DFT results

1. tetragonal CuGa$_2$AsS$_2$ (I-4m2, #119): r2SCAN meta-GGA computed band gap 0.39 eV
2. tetragonal Ti$_3$W$_2$ (P4$_2$/mnm, #136): r2SCAN+rVV10, for the best-conducting or the mean polarisation (remark: above a zero of ε1 at 0.74 eV that is too damped to count) energy of the lowest-lying plasmon mode for the most conducting or the mean polarization 21.51 eV
3. rhombohedral Nb$_3$Mo$_3$Al$_2$ (R32, #155): revTPSS magnetic moment per atom 0.00 μB/atom
4. NiMnSc2O6 (P21/c): HSE06 hybrid DFT computed minimum direct energy gap 3.67 eV
5. orthorhombic FeZn$_2$ (Cmcm, #63): r2SCAN meta-GGA formation energy from the elements -0.02 eV/atom
6. monoclinic TiSi$_2$O$_6$ (C2/c, #15): r2SCAN meta-GGA κ$_L$ along a at room temperature (BTE, r2SCAN) 8.90 W m⁻¹ K⁻¹, lattice thermal conductivity along the b axis at room temperature (BTE, r2SCAN) 9.07 W m⁻¹ K⁻¹, κ$_L$ along c at room temperature (r2SCAN-BTE) 13.90 W m⁻¹ K⁻¹, κ-weighted median phonon MFP (r2SCAN, BTE, 300 K) 31.7 nm, average lattice thermal conductivity κ$_L$ at room temperature without isotope scattering (Boltzmann transport equation, r2SCAN) 10.67 W m⁻¹ K⁻¹, four-phonon scattering fraction for heat-carrying modes at room temperature from the Boltzmann transport equation with r2SCAN 11.9 %
7. orthorhombic PtAl$_5$ (Cmmm, #65): r2SCAN meta-GGA magnetic moment per atom 0.00 μB/atom
8. rhombohedral diindium trioxide: r2SCAN+rVV10 magnetic moment per atom 0.00 μB/atom
9. tetragonal Ti$_2$Si (I4/mmm, #139), start: PBEsol: G0W0 from PBEsol electron lifetime at 2 eV (G0W0 on PBEsol) 3.24 fs, electron inelastic mean free path at 2 eV (G0W0 on top of PBEsol) 0.9 nm, inelastic lifetime τ of 2 eV holes from PBEsol-based G0W0 2.7 fs, hole inelastic mean free path at 2 eV (G0W0 on top of PBEsol) 1.0 nm, electron inelastic mean free path at 5 eV (G0W0 on top of PBEsol) 0.5 nm
10. hexagonal SnTaS$_2$ (P6$_3$/mmc, #194): r2SCAN meta-GGA formation energy from the elements -0.94 eV/atom
11. Mg2Zr (I4/mmm): r2SCAN meta-GGA ρ 3.49 g/cm3, energy relative to the most stable decomposition products 10 meV per atom, density of states at the Fermi level 0.35 per eV per atom
12. tetragonal BaCu$_4$As$_3$ (P4/mmm, #123): r2SCAN meta-GGA volume per atom 18.9 Å³ per atom